DFT results

Formula  System  Functional  Remark  Monolayer thickness (from the uncoated surface's top atom to the molecules', not counting H) [Å]
bare rutile TiO2(110)  ordered monolayer of the phosphonic acid C8H19O3P (R-PO(OH)2 → RPO3H* + H*, R = octyl, H* on a surface anion), 5.23 molecules/nm², 2 per cell  rev-vdW-DF2  this kind of calculation missed its lab check; sensitive to the slab's thickness; not every molecule is bonded to the surface; protons moved, so the layer isn't quite the equation's product  12.0
clean Cu(100) single-crystal surface  ordered monolayer of the phosphonic acid C18H39O3P (R-PO(OH)2 → RPO3H* + ½ H2, R = octadecyl), 3.94 molecules/nm², 1 per cell  rev-vdW-DF2  this kind of calculation missed its lab check  18.5
clean W(110) single-crystal surface  ordered monolayer of the sulfonic acid C12H26O3S (R-SO3H → RSO3* + ½ H2, R = dodecyl), 3.54 molecules/nm², 1 per cell  rev-vdW-DF2  this kind of calculation missed its lab check  12.7
pristine (100) face of TiN  ordered monolayer of the alkyne C6H10 (R-C≡CH → RCC* + ½ H2, R = butyl), 3.2 molecules/nm², 2 per cell  rev-vdW-DF2  this kind of calculation missed its lab check  4.8
adsorbate-free monoclinic HfO2(001) surface  ordered monolayer of the thiol C10H5F17S (R-SH → RS* + H*, R = 1H,1H,2H,2H-perfluorodecyl, H* on a surface anion), 2.53 molecules/nm², 2 per cell  rev-vdW-DF2  this kind of calculation missed its lab check  10.9